DFT results

Crystal & Symmetry & Theory & Remark & Result & experiment \\
\hline
TiSi2 (001) [Cmcm] grown on MoSe2 (0001) & - & r²SCAN+rVV10 & - & shortest distance across the interface 2.70 Å; dipole potential step across the interface 0.155 eV & - \\
Cu2HgSiTe4 (001) on an InP (100) substrate, fit 2 & - & r²SCAN+rVV10 with HSE06 band edges & - & ΔEv (Cu2HgSiTe4 relative to InP) -0.164 eV; ΔEc (Cu2HgSiTe4 relative to InP) -0.853 eV & - \\
Ti2O3 (0001) grown on ZnTe (110), fit 3 & - & r²SCAN+rVV10 & - & shortest distance across the interface 2.54 Å; dipole potential step across the interface -1.12 eV & - \\
Pm-3m RbCaF3(110) on F-43m GaAs(110) & - & r²SCAN+rVV10 with HSE06 band edges & - & ΔEv (RbCaF3 relative to GaAs) -5.67 eV; ΔEc (RbCaF3 relative to GaAs) 1.74 eV & - \\
PtSeTe on WTe2 & - & r²SCAN+rVV10 with HSE06 band edges & - & ΔEc (PtSeTe relative to WTe2) -0.0377 eV & - \\
ZnAl2Se4 (100) on a K2HgO2 (001) substrate & - & r²SCAN+rVV10 with HSE06 band edges & - & ΔEv (ZnAl2Se4 relative to K2HgO2) -2.47 eV; ΔEc (ZnAl2Se4 relative to K2HgO2) -2.53 eV & - \\
Sr2Sn (100) grown on trigonal SiO2 (10-10) & - & r²SCAN+rVV10 & - & shortest distance across the interface 2.32 Å & - \\
HoMg (110) grown on BaMg2Bi2 (0001) & - & r²SCAN+rVV10 & - & shortest distance across the interface 2.84 Å; dipole potential step across the interface 0.595 eV & - \\
2D heterostructure PtSeS/WS2 & - & r²SCAN+rVV10 & - & interfacial binding energy (Eb) 16.2 meV Å⁻²; interlayer distance d 3.40 Å; interlayer dipole step 0.0705 eV & - \\
2D heterostructure GeI2/MoSi2N4 & - & r²SCAN+rVV10 & - & interfacial binding energy (Eb) 14.0 meV Å⁻²; interlayer distance d 3.49 Å; interlayer dipole step 0.0733 eV & - \\
TiSi (001) grown on BaMoO4 (112), fit 2 & - & r²SCAN+rVV10 & this method failed a lab check: work of separation & work of separation 1.09 J m⁻² & - \\
Sc2O3 & R-3c, no. 167 & r2SCAN meta-GGA & - & calculated density 3.92 g/cm3; energy above the convex hull of competing phases 37 meV atom⁻¹; crystal binding energy relative to isolated atoms 7.14 eV/atom & Sc2O3 (Ia-3): cohesive energy 7.07 eV per atom (heats of formation); Sc2O3 (cubic, Ia-3): density 3.91 g/cm³ (single crystal) \\
Cu (110) grown on Y3Al5O12 (110) & - & r²SCAN+rVV10 & - & shortest distance across the interface 1.87 Å & - \\
CdBr2 (0001) on an AuBr (001) substrate & - & r²SCAN+rVV10 with HSE06 band edges & - & ΔEv (CdBr2 relative to AuBr) -2.13 eV; ΔEc (CdBr2 relative to AuBr) -0.750 eV & - \\
Fm-3m CaTe(100) on Fm-3m BaF2(111) & - & r²SCAN+rVV10 with HSE06 band edges & - & ΔEv (CaTe relative to BaF2) 5.60 eV; ΔEc (CaTe relative to BaF2) -1.21 eV & - \\
Ni2Si (100) grown on SrMoO4 (112) & - & r²SCAN+rVV10 & this method failed a lab check: work of separation & work of separation 1.17 J m⁻² & - \\
Mo (110) grown on YScO3 (001), fit 2 & - & r²SCAN+rVV10 & this method failed a lab check: work of separation & work of separation 2.20 J m⁻² & - \\
Bi (01-15)/Ba2ZrS4 (101) & - & r²SCAN+rVV10 with HSE06 band edges & this method failed a lab check: a barrier's change between two metals on one substrate & φBn -0.159 eV; φBp 1.52 eV & - \\
InSb (110) on a LaCuOS (102) substrate & - & r²SCAN+rVV10 with HSE06 band edges & - & ΔEv (InSb relative to LaCuOS) 0.212 eV; ΔEc (InSb relative to LaCuOS) -2.56 eV & - \\
Ba2ZnAs2 (010) grown on HfGeO4 (112), fit 2 & - & r²SCAN+rVV10 & - & work of separation 1.20 J m⁻²; shortest distance across the interface 2.64 Å; dipole potential step across the interface -3.54 eV & - \\
BaS (100) on a Te (10-10) substrate & - & r²SCAN+rVV10 with HSE06 band edges & - & ΔEv (BaS relative to Te) -1.23 eV; ΔEc (BaS relative to Te) 1.42 eV & - \\
ThGe (100) grown on TiSi (210) & - & r²SCAN+rVV10 & - & work of separation 2.15 J m⁻²; shortest distance across the interface 2.38 Å; ΔΦ (ThGe relative to TiSi) -0.519 eV & - \\
Fm-3m Cu(111) on Fm-3m RaF2(111) & - & r²SCAN+rVV10 & - & shortest distance across the interface 2.22 Å; dipole potential step across the interface 1.70 eV & - \\
2D heterostructure HfSe2/MoSSe & - & r²SCAN+rVV10 & - & interfacial binding energy (Eb) 15.7 meV Å⁻²; interlayer distance d 3.47 Å; interlayer dipole step 0.0517 eV & - \\